DFT results

r²SCAN+rVV10 gives the etch step (*O)3Zr(OH) + HCl(g) → (*O)3ZrCl + H2O(g) (HCl replacing OH; Zr in place of the reacting Si atom) on α-cristobalite SiO2(101) with 4.9 single silanols per nm² (1.63 nm² cell) (remark: this method missed its lab check on barriers; a higher saddle may lie on the way; the saddle covers only a later part of the step; the saddle may be that of another motion) an activation barrier (from the start of the path) of 0.36 eV, a transition-state energy (relative to the separated reactants) of -0.92 eV and an overall barrier (largest rise from any state to a later one, desorption included) of 0.89 eV. rev-vdW-DF2//r²SCAN+rVV10 predicts that the reaction BH2* + H* → BH* + H2(g) (elimination from an adsorbed fragment; the group's H leaves with the other site's H) at the two atoms of one dimer (Si-BH2 and Si-H) on otherwise H-terminated Si(001)-(2×1) (surface cell area 2.36 nm²) (remark: not checked against measurements) has an activation barrier of 2.52 eV.